Simulation summary

According to binary-encounter-Bethe (BEB) theory on Hartree-Fock orbitals with an ωB97M-V threshold, gaseous Ru(acac)2(CO)2 (name: bis(acetylacetonato)dicarbonylruthenium) (remark: not checked against measurements; Hartree-Fock's electronic state may differ from DFT's) has a total electron-impact ionization cross section at 8 eV of 0.0110 Å², a total electron-impact ionization cross section at 10 eV of 0.540 Å², a total electron-impact ionization cross section at 12 eV of 1.45 Å², a total electron-impact ionization cross section at 15 eV of 3.71 Å², a total electron-impact ionization cross section at 20 eV of 10.3 Å² and a total electron-impact ionization cross section at 30 eV of 22.0 Å².

According to PBE0-D3(BJ)/SMD//B3LYP-D4 with no outer waters, the aqueous conversion of [Pd(NH2OH)(OH)(H2O)2]⁺ (square planar, singlet, ligand bound by 1 amine N, protonated at O on N) to [Pd(NH2O)(H2O)2]⁺ (square planar, singlet, ligand bound by 1 O on N and 1 amine N) (balanced by liquid water; ligand, in any protonation state: hydroxylamine) (remark: not checked against measurements) has a standard Gibbs energy change at 25 °C of 0.7 kJ/mol.

According to ωB97M-V//r2SCAN+rVV10, the reaction [C6H6N]* + GaMe3 → Me* + [C6H6N]GaMe2 (GaMe3 = trimethylgallium) at a full inhibitor layer of aniline (bound by aniline + OH* → C6H6N* + H2O; 4.5 per nm²), less one molecule per cell, on amorphous Al2O3 with 7.2 OH per nm² (1.11 nm² cell) (remark: not checked against measurements; an unconfirmed saddle; one patch of a glass that a learned potential made; the slab has a lower form) has a transition-state energy (relative to the separated reactants) of 0.24 eV and an activation barrier (from the adsorbed state) of 1.27 eV.

At the transition-state theory on rev-vdW-DF2//r2SCAN+rVV10 level, the reaction GeH4(g) + Cl* → H* + GeH3Cl(g) (exchange with a surface group; the two bonds swap partners) at a surface Ge atom on Cl-covered Ge(111) (1.25 nm² cell) (remark: not checked against measurements) shows a log10 of the rate of crossing the barrier in s⁻¹ (from the gas at 1 Torr, per free site, 300 °C) of -11.3, a log10 of the rate of crossing the barrier in s⁻¹ (from the gas at 1 Torr, per free site, 400 °C) of -9.2 and a log10 of the rate of crossing the barrier in s⁻¹ (from the gas at 1 Torr, per free site, 500 °C) of -7.6.